Computed values

r2SCAN meta-GGA run on non-crystalline In-Zn oxide of metal composition In:Zn = 2:1, O atom (bonded to 1 In and 3 Zn; 3.83 Å from the defect) at interstitial H (charge +1; as a hydroxyl; nearest metals Zn at 2.4 Å, In at 2.5 Å, Zn at 2.5 Å, In at 2.9 Å and Zn at 3.1 Å) (remark: not checked against measurements; a learned potential made the glass; without the cell's charged background, about 0.2 eV higher per unit of positive charge; with the core hole its sign may differ) finished: initial-state O 1s binding energy relative to the average for oxygen in the defect-free film = -0.17 eV, initial-state O 1s core-level shift (CLS) from the same atom's binding energy in the pristine structure = 0.27 eV
r2SCAN meta-GGA run on amorphous Ga-Zn oxide (Ga:Zn = 5:1), O atom (bonded to 2 Ga and 1 Zn; 2.38 Å from the defect) at interstitial H (charge -1; as H on metal; nearest metals Ga at 1.6 Å, Ga at 1.6 Å, Ga at 2.9 Å, Ga at 3.0 Å and Ga at 3.3 Å) (remark: not checked against measurements; a learned potential made the glass; usually not the lowest form at this charge; without the cell's charged background, about 0.2 eV higher per unit of positive charge; with the core hole its sign may differ) finished: initial-state O 1s binding energy relative to the average for oxygen in the defect-free film = -0.33 eV, initial-state O 1s core-level shift (CLS) from the same atom's binding energy in the pristine structure = -0.21 eV
r2SCAN meta-GGA run on amorphous InGaZnO_x (In/Ga/Zn molar ratio 10/1/1), O atom (bonded to 3 In; 2.68 Å from the defect) at an O vacancy holding one H (charge -1; as H on metal; the missing O was bonded to 3 In; nearest metals In at 1.8 Å, In at 2.2 Å, In at 2.2 Å, In at 2.9 Å and In at 3.6 Å) (remark: not checked against measurements; a learned potential made the glass; it may ionize in a larger cell; metals trap two of the electrons, and in HSE06 such forms are almost never as stable as charge +1; without the cell's charged background, about 0.2 eV higher per unit of positive charge; with the core hole its sign may differ) finished: initial-state O 1s binding energy relative to the average for oxygen in the defect-free film = -0.04 eV, initial-state O 1s core-level shift (CLS) from the same atom's binding energy in the pristine structure = -0.13 eV
r2SCAN meta-GGA run on amorphous InGaZnO_x (In/Ga/Zn molar ratio 1/2/1), O atom (bonded to 1 In, 1 Ga and 1 Zn; 3.17 Å from the defect) at an O vacancy (charge +2; the missing O was bonded to 2 Ga and 1 Zn; nearest metals Zn at 2.1 Å, Ga at 2.3 Å, Ga at 2.9 Å, Ga at 3.0 Å and Zn at 3.7 Å) (remark: not checked against measurements; a learned potential made the glass; without the cell's charged background, about 0.2 eV higher per unit of positive charge; with the core hole its sign may differ) finished: initial-state O 1s binding energy relative to the average for oxygen in the defect-free film = 0.33 eV, initial-state O 1s core-level shift (CLS) from the same atom's binding energy in the pristine structure = -0.11 eV
r2SCAN meta-GGA run on amorphous In-Ga-Zn oxide (In:Ga:Zn = 4:1:1), O atom (bonded to 3 In; 3.42 Å from the defect) at interstitial H (charge -1; as H on metal; nearest metals Ga at 1.6 Å, Zn at 1.8 Å, In at 2.5 Å, Zn at 2.7 Å and Ga at 3.1 Å) (remark: not checked against measurements; a learned potential made the glass; usually not the lowest form at this charge; includes a lasting rearrangement of the glass; without the cell's charged background, about 0.2 eV higher per unit of positive charge; with the core hole its sign may differ) finished: initial-state O 1s binding energy relative to the average for oxygen in the defect-free film = -0.68 eV, initial-state O 1s core-level shift (CLS) from the same atom's binding energy in the pristine structure = 0.13 eV
r2SCAN meta-GGA run on a-InGaZnO4 cooled at a rate of 3 × 10¹² K/s, O atom (bonded to 2 In and 1 Zn; 3.51 Å from the defect) at an O vacancy (charge +2; the missing O was bonded to 2 Ga and 2 Zn; nearest metals Ga at 2.1 Å, Zn at 2.2 Å, Zn at 2.3 Å, Ga at 2.4 Å and In at 3.4 Å) (remark: not checked against measurements; a learned potential made the glass; without the cell's charged background, about 0.2 eV higher per unit of positive charge; with the core hole its sign may differ) finished: initial-state O 1s binding energy relative to the average for oxygen in the defect-free film = -0.15 eV, initial-state O 1s core-level shift (CLS) from the same atom's binding energy in the pristine structure = -0.18 eV
r2SCAN meta-GGA run on non-crystalline In-Ga oxide of metal composition In:Ga = 2:1, O atom (bonded to 4 In; 2.83 Å from the defect) at an O vacancy (charge +2; the missing O was bonded to 4 In; nearest metals In at 2.2 Å, In at 2.4 Å, In at 2.6 Å, In at 2.7 Å and In at 3.5 Å) (remark: not checked against measurements; a learned potential made the glass; without the cell's charged background, about 0.2 eV higher per unit of positive charge; with the core hole its sign may differ) finished: initial-state O 1s binding energy relative to the average for oxygen in the defect-free film = 0.62 eV, initial-state O 1s core-level shift (CLS) from the same atom's binding energy in the pristine structure = 0.30 eV
r2SCAN meta-GGA run on non-crystalline In-Ga oxide of metal composition In:Ga = 1:2, O atom (bonded to 1 In and 2 Ga; 2.48 Å from the defect) at an O vacancy holding one H (charge +1; as H on metal; the missing O was bonded to 1 In and 3 Ga; nearest metals Ga at 1.9 Å, Ga at 1.9 Å, Ga at 2.2 Å, In at 2.3 Å and Ga at 3.4 Å) (remark: not checked against measurements; a learned potential made the glass; without the cell's charged background, about 0.2 eV higher per unit of positive charge; with the core hole its sign may differ) finished: initial-state O 1s binding energy relative to the average for oxygen in the defect-free film = 0.33 eV, initial-state O 1s core-level shift (CLS) from the same atom's binding energy in the pristine structure = 0.52 eV
r2SCAN meta-GGA run on non-crystalline Ga-Zn oxide of metal composition Ga:Zn = 2:1, O atom (bonded to 2 Ga and 1 Zn; 2.92 Å from the defect) at an O vacancy with one H 3.5 Å away (charge -1; as H on metal; the missing O was bonded to 2 Ga and 1 Zn; the metals nearest to the vacant site are Ga at 1.3 Å, Ga at 1.8 Å, Zn at 2.1 Å, Ga at 3.2 Å and Ga at 3.5 Å) (remark: not checked against measurements; a learned potential made the glass; metals trap two of the electrons; without the cell's charged background, about 0.2 eV higher per unit of positive charge; with the core hole its sign may differ) finished: initial-state O 1s binding energy relative to the average for oxygen in the defect-free film = -0.34 eV, initial-state O 1s core-level shift (CLS) from the same atom's binding energy in the pristine structure = -0.02 eV
r2SCAN meta-GGA run on non-crystalline Ga-Zn oxide of metal composition Ga:Zn = 1:2, O atom (bonded to 1 Ga and 3 Zn; 3.30 Å from the defect) at an O vacancy (charge +2; the missing O was bonded to 3 Zn; nearest metals Zn at 1.8 Å, Zn at 1.9 Å, Ga at 3.0 Å, Ga at 3.1 Å and Ga at 3.2 Å) (remark: not checked against measurements; a learned potential made the glass; includes a lasting rearrangement of the glass; without the cell's charged background, about 0.2 eV higher per unit of positive charge; with the core hole its sign may differ) finished: initial-state O 1s binding energy relative to the average for oxygen in the defect-free film = 0.68 eV, initial-state O 1s core-level shift (CLS) from the same atom's binding energy in the pristine structure = 0.25 eV
r2SCAN meta-GGA run on non-crystalline In-Zn oxide of metal composition In:Zn = 1:5, O atom (bonded to 2 In and 2 Zn; 3.02 Å from the defect) at an O vacancy holding one H (charge +1; as H on metal; the missing O was bonded to 4 Zn; nearest metals Zn at 1.9 Å, Zn at 2.0 Å, Zn at 2.1 Å, Zn at 2.1 Å and Zn at 3.5 Å) (remark: not checked against measurements; a learned potential made the glass; without the cell's charged background, about 0.2 eV higher per unit of positive charge; with the core hole its sign may differ) finished: initial-state O 1s binding energy relative to the average for oxygen in the defect-free film = 0.31 eV, initial-state O 1s core-level shift (CLS) from the same atom's binding energy in the pristine structure = 0.17 eV
r2SCAN meta-GGA run on amorphous Ga-Zn oxide (Ga:Zn = 1:5), O atom (bonded to 1 Ga and 2 Zn; 1.84 Å from the defect) at interstitial H (charge -1; as a hydroxyl; nearest metals Zn at 2.4 Å, Zn at 2.5 Å, Zn at 2.5 Å, Zn at 2.6 Å and Ga at 2.8 Å) (remark: not checked against measurements; a learned potential made the glass; metals trap two of the electrons, and in HSE06 such forms are almost never as stable as charge +1; includes a lasting rearrangement of the glass; without the cell's charged background, about 0.2 eV higher per unit of positive charge; with the core hole its sign may differ) finished: initial-state O 1s binding energy relative to the average for oxygen in the defect-free film = 0.73 eV, initial-state O 1s core-level shift (CLS) from the same atom's binding energy in the pristine structure = 0.47 eV
r2SCAN meta-GGA run on amorphous InGaZnO_x (In/Ga/Zn molar ratio 3/2/1), O atom (bonded to 3 In and 1 Ga; 2.46 Å from the defect) at an O vacancy (charge +2; the missing O was bonded to 1 In, 1 Ga and 2 Zn; nearest metals Ga at 2.3 Å, Zn at 2.3 Å, Zn at 2.5 Å, In at 2.6 Å and Zn at 3.1 Å) (remark: not checked against measurements; a learned potential made the glass; without the cell's charged background, about 0.2 eV higher per unit of positive charge; with the core hole its sign may differ) finished: initial-state O 1s binding energy relative to the average for oxygen in the defect-free film = 0.49 eV, initial-state O 1s core-level shift (CLS) from the same atom's binding energy in the pristine structure = 0.34 eV
r2SCAN meta-GGA run on amorphous In-Zn oxide (In:Zn = 1:2), O atom (bonded to 4 Zn; 3.66 Å from the defect) at an O vacancy holding one H (charge +1; as H on metal; the missing O was bonded to 4 Zn; nearest metals Zn at 1.8 Å, Zn at 1.8 Å, Zn at 2.0 Å, Zn at 2.4 Å and Zn at 3.1 Å) (remark: not checked against measurements; a learned potential made the glass; without the cell's charged background, about 0.2 eV higher per unit of positive charge; with the core hole its sign may differ) finished: initial-state O 1s binding energy relative to the average for oxygen in the defect-free film = 0.19 eV, initial-state O 1s core-level shift (CLS) from the same atom's binding energy in the pristine structure = 0.07 eV
r2SCAN meta-GGA run on non-crystalline In-Ga oxide of metal composition In:Ga = 3:1, O atom (bonded to 2 In and 1 Ga; 2.72 Å from the defect) at interstitial H (charge +1; as a hydroxyl; nearest metals Ga at 2.4 Å, In at 2.6 Å, In at 2.7 Å, In at 3.4 Å and In at 3.6 Å) (remark: not checked against measurements; a learned potential made the glass; without the cell's charged background, about 0.2 eV higher per unit of positive charge; with the core hole its sign may differ) finished: initial-state O 1s binding energy relative to the average for oxygen in the defect-free film = 0.17 eV, initial-state O 1s core-level shift (CLS) from the same atom's binding energy in the pristine structure = 0.12 eV
r2SCAN meta-GGA run on amorphous In-Ga-Zn oxide (In:Ga:Zn = 2:3:1), O atom (bonded to 1 In, 1 Ga and 1 Zn; 2.51 Å from the defect) at an O vacancy holding one H (charge -1; as H on metal; the missing O was bonded to 1 In, 1 Ga and 1 Zn; nearest metals In at 1.8 Å, Zn at 2.1 Å, Ga at 2.3 Å, In at 3.2 Å and In at 3.3 Å) (remark: not checked against measurements; a learned potential made the glass; it may ionize in a larger cell; metals trap two of the electrons, and in HSE06 such forms are almost never as stable as charge +1; includes a lasting rearrangement of the glass; without the cell's charged background, about 0.2 eV higher per unit of positive charge; with the core hole its sign may differ) finished: initial-state O 1s binding energy relative to the average for oxygen in the defect-free film = -0.72 eV, initial-state O 1s core-level shift (CLS) from the same atom's binding energy in the pristine structure = -0.27 eV